Computed values

We ran HSE06 ΔSCF on r2SCAN+rVV10 geometries on a C atom (bonded to 3 H and C; one of 6 alike) of intact adsorbed W(NtBu)2(NMe2)2 on hydroxylated monoclinic HfO2(-111), with 2.3 terminal OH and 2.3 bridging OH per nm² (coverage 0.57 per nm²) (remark: its lab check passed, but had no case like this; at best metastable, as a reacted form is lower) and found that its E_B(C 1s) (adsorbate-free surface E_vac = 0, calibrated to one experimental line) is 289.99 eV. When a C atom (in a molecule with no bond to the surface; bonded to 2 C and 2 Co) of intact adsorbed dicobalt hexacarbonyl tert-butylacetylene on hydroxylated α-Al2O3(0001), with 15.3 bridging OH per nm² (coverage 0.73 per nm²) is calculated with HSE06 ΔSCF on r2SCAN+rVV10 geometries (remark: its lab check passed, but had no case like this), the E_B(C 1s) (adsorbate-free surface E_vac = 0, calibrated to one experimental line) is 289.40 eV. When a C atom (in C3H9OSi; bonded to 3 H and C) of the adsorbed product of the step O-H* + SiHMe(OEt)2 → O-SiHMe(OEt)* + EtOH on a-SiO2 (4.1 OH/nm²) (adsorption density 0.69 nm⁻²) is calculated with HSE06 ΔSCF on r2SCAN+rVV10 geometries (remark: its lab check passed, but had no case like this; one small patch, and a learned potential made the glass; the surface is metastable, as it has a lower form; the product may have lower forms), the E_B(C 1s) (adsorbate-free surface E_vac = 0, calibrated to one experimental line) is 290.48 eV. We ran PBEsol ΔSCF on r2SCAN+rVV10 geometries on a C atom (in C12H29N3Ta; bonded to 3 H and C; one of 7 alike) of the adsorbed product of the step O-H* + Ta(NtBu)(NEt2)3 → O-Ta(NtBu)(NEt2)2* + HNEt2 on (0001)-oriented hexagonal La2O3 with a hydroxylated surface carrying 10.0 OH sites per nm² (adsorption density 0.83 nm⁻²) (remark: its lab check passed, but had no case like this; one of several forms of this termination; the surface is metastable, as it has a lower form; the product may have lower forms; a little less sure, as it converged slowly) and found that its E_B(C 1s) (adsorbate-free surface E_vac = 0, calibrated to one experimental line) is 288.30 eV. When a C atom (in C5H7O2, which has no bond to the surface; bonded to 3 H and C; one of 2 alike) of reacted acetylacetone (enol) (split into C5H7O2 (with no bond to the surface) and H (on N)) on β-Si3N4(10-10) surface with 4.5 NH2 and 4.5 NH groups per nm² (adsorption density 0.76 nm⁻²) is calculated with PBEsol ΔSCF on r2SCAN+rVV10 geometries (remark: its lab check passed, but had no case like this; other products may be lower), the E_B(C 1s) (adsorbate-free surface E_vac = 0, calibrated to one experimental line) is 289.21 eV. We ran RPBE ΔSCF on r2SCAN+rVV10 geometries on a C atom (bonded to 2 H and 2 C; C-C 1.52 Å) of intact adsorbed BuNH2 on clean W(110) (adsorption density 0.88 nm⁻²) (remark: its lab check passed, but had no case like this) and found that its C 1s core-level binding energy (CLBE, Fermi-level reference, aligned to one measured peak) is 285.07 eV. When a C atom (in C2H5Zn; bonded to 3 H and C) of reacted ZnEt2 (split into C2H6OZn (with OH from the slab, on O) and C2H5 (on Ge)) on Ge(100)-(2×1):H,OH with one of each on every dimer and all OH along the same edge of the row (adsorption density 0.78 nm⁻²) is calculated with PBEsol ΔSCF on r2SCAN+rVV10 geometries (remark: its lab check passed, but had no case like this; other products may be lower), the E_B(C 1s) (adsorbate-free surface E_vac = 0, calibrated to one experimental line) is 289.07 eV. When a C atom (in C2H6NSi; bonded to 3 H and N; one of 2 alike) of reacted SiH3(NMe2) (split into C2H6NSi (on Mo) and 3 × H (on Mo)) on clean Mo(110) (adsorption density 0.89 nm⁻²) is calculated with r2SCAN ΔSCF on r2SCAN+rVV10 geometries (remark: its lab check passed, but had no case like this; other products may be lower; the hole is probably overscreened in this small cell; a charge-transfer final state, so the main line may lie higher), the C 1s core-level binding energy (CLBE, Fermi-level reference, aligned to one measured peak) is 285.81 eV. We ran HSE06 ΔSCF on r2SCAN+rVV10 geometries on a C atom (bonded to 3 H and C) of intact adsorbed EtSH on clean (111) surface of Cu2O (adsorption density 0.81 nm⁻²) (remark: its lab check passed, but had no case like this; another termination may be more stable; the surface is metastable, as it has a lower form) and found that its E_B(C 1s) (adsorbate-free surface E_vac = 0, calibrated to one experimental line) is 290.55 eV. We ran RPBE ΔSCF on r2SCAN+rVV10 geometries on a C atom (bonded to 3 H and In, and to Ta of the surface; one of 2 alike) of intact adsorbed InMe3 on distorted cubic TaN(100) without adsorbates (adsorption density 0.65 nm⁻²) (remark: its lab check passed, but had no case like this; the thin slab distorts; the surface is metastable, as it has a lower form; the slab is probably too thin, so it may be 0.4 eV off; at best metastable, as a reacted form is lower) and found that its C 1s core-level binding energy (CLBE, Fermi-level reference, aligned to one measured peak) is 284.61 eV. We ran PBEsol ΔSCF on r2SCAN+rVV10 geometries on a C atom (in C3H7O; bonded to 3 H and C; one of 2 alike) of reacted iPrOH (split into C3H7O (on Ti) and H (on Ti)) on bare Ti(0001) (coverage 0.84 per nm²) (remark: its lab check passed, but had no case like this; other products may be lower) and found that its C 1s core-level binding energy (CLBE, Fermi-level reference, aligned to one measured peak) is 284.99 eV. We ran HSE06 ΔSCF on r2SCAN+rVV10 geometries on a C atom (bonded to 3 H and O) of intact adsorbed MeOH on bare Si(111), with adatoms and rest atoms (2×2) (coverage 0.65 per nm²) (remark: the real surface's full reconstruction is left out; less sure, as electrons probably drifted into a level that the hole pulls down) and found that its E_B(C 1s) (adsorbate-free surface E_vac = 0, calibrated to one experimental line) is 292.63 eV. When a C atom (bonded to H and 2 C; one of 5 alike) of intact adsorbed PhSH on ZrO2(-111) (monoclinic, hydroxylated, bridging OH at 4.5 nm⁻²) (adsorption density 0.75 nm⁻²) is calculated with r2SCAN ΔSCF on r2SCAN+rVV10 geometries (remark: its lab check passed, but had no case like this; at best metastable, as a reacted form is lower), the E_B(C 1s) (adsorbate-free surface E_vac = 0, calibrated to one experimental line) is 289.67 eV. We ran r2SCAN ΔSCF on r2SCAN+rVV10 geometries on a C atom (bonded to 3 H and N; one of 2 alike) of intact adsorbed SiH3(NMe2) on Ru(0001) with 1 ML of H in fcc sites (adsorption density 0.99 nm⁻²) (remark: its lab check passed, but had no case like this) and found that its C 1s core-level binding energy (CLBE, Fermi-level reference, aligned to one measured peak) is 285.64 eV. When a C atom (in C2H6In; bonded to 3 H and In; one of 2 alike) of the adsorbed product of the step N-H* + InMe3 → N-InMe2* + CH4 on NH-terminated TiN(111) (1 ML of NH on the sites of the next N layer) (adsorption density 1.08 nm⁻²) is calculated with RPBE ΔSCF on r2SCAN+rVV10 geometries (remark: its lab check passed, but had no case like this; an idealized termination; the product may have lower forms; the hole is probably overscreened in this small cell), the C 1s core-level binding energy (CLBE, Fermi-level reference, aligned to one measured peak) is 284.50 eV. When a C atom (in C6H16HfN2; bonded to 3 H and C; one of 2 alike) of the adsorbed product of the step O-H* + O-Hf(NEtMe)3* → (O)2Hf(NEtMe)2* + HNEtMe (earlier: Hf(NEtMe)4 binds at O-H and loses NEtMe as HNEtMe) on a-Ta2O5 (4.7 OH/nm²) (adsorption density 0.79 nm⁻²) is calculated with PBEsol ΔSCF on r2SCAN+rVV10 geometries (remark: its lab check passed, but had no case like this; one small patch, and a learned potential made the glass; the surface is metastable, as it has a lower form; the product may have lower forms), the E_B(C 1s) (adsorbate-free surface E_vac = 0, calibrated to one experimental line) is 289.40 eV. When a C atom (bonded to 3 H and C; 2.7 Å above the adsorbate-free surface's top heavy atom) of intact adsorbed W(NtBu)2(NMe2)2 on bare C54-TiSi2(001) (coverage 0.64 per nm²) is calculated with PBEsol ΔSCF on r2SCAN+rVV10 geometries (remark: its lab check passed, but had no case like this; the thin slab distorts; the surface is metastable, as it has a lower form; partly dissociated, with a bond stretched by over 18%; a bond of the surface opens), the C 1s core-level binding energy (CLBE, Fermi-level reference, aligned to one measured peak) is 284.91 eV. When a C atom (bonded to 3 H and C) of intact adsorbed EtOH on fluorine-terminated anatase TiO2(101) (5.2 terminal F/nm², 5.2 bridging F/nm²) (adsorption density 0.86 nm⁻²) is calculated with PBEsol ΔSCF on r2SCAN+rVV10 geometries (remark: its lab check passed, but had no case like this), the E_B(C 1s) (adsorbate-free surface E_vac = 0, calibrated to one experimental line) is 291.15 eV. We ran PBEsol ΔSCF on r2SCAN+rVV10 geometries on a C atom (in C4H13N2OSn; bonded to 3 H and N; one of 4 alike) of the adsorbed product of the step O-Sn(NMe2)3* + H2O → O-Sn(NMe2)2(OH)* + HNMe2 (earlier: Sn(NMe2)4 binds at O-H and loses NMe2 as HNMe2) on hydroxyl-terminated wurtzite ZnO(0001) with bridging OH at a surface density of 5.6 nm⁻² (adsorption density 0.92 nm⁻²) (remark: its lab check passed, but had no case like this; the slab has an unscreened polarization field; the slab's own field lowers the top's lines by roughly 0.2 eV against the substrate's; the product may have lower forms) and found that its E_B(C 1s) (adsorbate-free surface E_vac = 0, calibrated to one experimental line) is 288.76 eV. We ran PBEsol ΔSCF on r2SCAN+rVV10 geometries on a C atom (bonded to H, 2 C and Hf; one of 5 alike) of intact adsorbed HfCp(NMe2)3 on bare Si0.5Ge0.5(100) slab with surface dimers buckled in a p(2 × 2) pattern (adsorption density 0.82 nm⁻²) (remark: its lab check passed, but had no case like this; one random arrangement of the alloy; partly dissociated, with a bond stretched by over 18%; at best metastable, as a reacted form is lower) and found that its E_B(C 1s) (adsorbate-free surface E_vac = 0, calibrated to one experimental line) is 289.82 eV. When a C atom (in C2H6N; bonded to 3 H and N; C-N 1.42 Å) of the adsorbed product of the step Ti(NMe2)4 → Ti(NMe2)3* + NMe2* on clean (10-10) surface of AlN (adsorption density 1.08 nm⁻²) is calculated with PBEsol ΔSCF on r2SCAN+rVV10 geometries (remark: its lab check passed, but had no case like this; the product may have lower forms), the E_B(C 1s) (adsorbate-free surface E_vac = 0, calibrated to one experimental line) is 290.53 eV. We ran PBEsol ΔSCF on r2SCAN+rVV10 geometries on a C atom (bonded to H and 2 C; one of 2 alike) of intact adsorbed (1,3-cyclohexadiene)(methylcyclopentadienyl)iridium on (111) surface of iridium with 25% of its fcc hollows occupied by oxygen in a 2×2 superstructure (adsorption density 0.98 nm⁻²) (remark: its lab check passed, but had no case like this; partly dissociated, with a bond stretched by over 18%; a bond of the surface opens) and found that its C 1s core-level binding energy (CLBE, Fermi-level reference, aligned to one measured peak) is 283.29 eV.